Calculated properties

amorphous In-Ga-Zn-O (In:Ga:Zn = 1:4:1), O atom (bonded to 3 Ga and 1 Zn; 3.12 Å from the defect) at an O vacancy holding one H (charge +1; as H on metal; the missing O was bonded to 1 In, 2 Ga and 1 Zn; nearest metals Ga at 1.8 Å, Zn at 2.1 Å, Ga at 2.3 Å, In at 2.4 Å and Ga at 3.5 Å) by HSE06 on r2SCAN geometries (remark: such values missed their lab check; a learned potential made the glass) -> electric quadrupole coupling constant C_Q of the O-17 nucleus 3.40 MHz